Computed values

MACE-MPA-0 (machine-learned potential) run on NbWCr₂N₂ (P4/nmm), +0.75% isotropic strain within the (100) plane finished: volume = 11.1 Å3/atom